DFT results

LDA run on Si-doped anatase TiO2 (1 Si replacing Ti per 8 f.u.), (001) film, 0% epitaxial strain, P-42m phase, ideal anatase axes, a ≤ b (remark: the same calculation in PBEsol on the r2SCAN+rVV10 structure missed its lab check) finished: ion-clamped dielectric constant in the a direction = 6.42, optical dielectric constant along the b axis = 6.42, clamped-ion dielectric constant in the c direction = 6.03
r2SCAN run on wurtzite AlN alloyed with Be and Ti at 25% and 25% of the cation sites, respectively, no applied stress, one SQS realization with cell contents Al24Be12Ti12N48 (remark: functionals disagree widely) finished: low-frequency dielectric constant for E ⊥ c, clamped cell = 11.45, κ33 (static, fixed strain) = 19.42